First-principles data

compound, space group, theory, remark, net moment [μB/atom]
TbNi4Si, Cmmm, r²SCAN, 4f moments left out, 0.00
CoGaGe₂, "Cmcm, #63", r²SCAN, -, 0.00
Mg₂OsY₃, "P4/mmm, #123", r²SCAN, -, 0.00
La2RhAu, P21/m, r²SCAN, -, 0.00
BaMg₂Sb₂, "P3̄m1, #164", HSE, -, 0.00
Ca₁₆MoO₄₈Zr₁₅, "P1̄, #2", r²SCAN0, the magnetic order is undecided, 0.03
Ba₃Pd₂Zn, "Pnma, #62", r²SCAN, -, 0.00
CsCl-type AlSc, -, r²SCAN, -, 0.00